{"compound": "a-InGaZnO₄ at a low density of 5.53 g/cm³", "system": "In atom (with a share of the trapped electrons; neighbours O at 2.15, 2.16, 2.21 and 2.23 Å; nearest metal In at 2.89 Å; 2.04 Å from the defect) at an O vacancy (charge 0; the missing O was bonded to 2 In and 1 Ga; nearest metals In at 1.9 Å, In at 2.0 Å, Ga at 2.9 Å, Zn at 3.9 Å and Zn at 4.0 Å)", "method": "r2SCAN meta-GGA", "remark": "a learned potential made the glass", "gain of s electrons in the atom's sphere (relative to the same atom without the defect)": 0.09}